First-principles data

Fm-3m Ag(111) on C2221 Y3TaO7(110); r2SCAN+rVV10; minimum interfacial distance 2.32 angstrom; interface dipole 1.03 eV
PtSe2 (0001) [P-3m1] grown on Sr3P4 (010) [Fdd2]; r2SCAN+rVV10; minimum interfacial distance 2.41 angstrom; interface dipole 1.76 eV
ZrO2 (100) [P42/nmc] grown on Lu2O3 (110) [Ia-3]; r2SCAN+rVV10; work per unit area to separate the interface into two free surfaces 3.37 J/m²; minimum interfacial distance 2.09 angstrom; interface dipole 0.563 eV
ZrSiS (001) [P4/nmm] grown on InGaN2 (100) [Pmc21] [wurtzite (11-20)]; r2SCAN+rVV10; minimum interfacial distance 2.77 angstrom; interface dipole -0.114 eV
TiN(001) on BeO(11−20) (wurtzite structure); r2SCAN+rVV10 (remark: this method failed a lab check: a work of adhesion's change between two substrates); reversible work per unit area to separate the interface into two free surfaces 0.470 J/m²; work of adhesion Wad (at most 2γ_metal) 0.472 J/m²; wetting angle θ 137 degrees
KTbS2 (10-11) [R-3m]/Si (100) [Fd-3m] heterojunction; r2SCAN+rVV10 with HSE06 band edges (remark: 4f levels left out); valence band offset ΔEv (positive if lower in the substrate) -1.76 eV; conduction band offset ΔEc (positive if lower in the substrate) 0.268 eV
CoAl2O4 (111) [Fd-3m] grown on WSe2 (0001) [P63/mmc]; r2SCAN+rVV10; work per unit area to separate the interface into two free surfaces 0.292 J/m²; minimum interfacial distance 2.70 angstrom; interface dipole 0.483 eV
Nb (110) [Im-3m] grown on CaF2 (111) [Fm-3m]; r2SCAN+rVV10 (remark: this method failed a lab check: work of separation); work per unit area to separate the interface into two free surfaces 0.540 J/m²
ZrSi2 (010) [Cmcm] grown on Ba4As2O (001) [I4/mmm]; r2SCAN+rVV10; minimum interfacial distance 2.49 angstrom; interface dipole 2.15 eV
ZnF2 (100) [P42/mnm]/CuBSe2 (101) [I-42d] heterojunction; r2SCAN+rVV10 with HSE06 band edges; valence band offset ΔEv (positive if lower in the substrate) -4.16 eV; conduction band offset ΔEc (positive if lower in the substrate) -0.351 eV
SnO2 (110) [P42/mnm]/HgCdO2 (100) [C2/m] heterojunction; r2SCAN+rVV10 with HSE06 band edges; valence band offset ΔEv (positive if lower in the substrate) -1.81 eV; conduction band offset ΔEc (positive if lower in the substrate) -0.808 eV
1L-MoSeS/1L-Mo0.5W0.5Se2; r2SCAN+rVV10; binding energy Eb 17.5 meV Å⁻²; d_interlayer 3.46 angstrom; interface dipole 0.0632 eV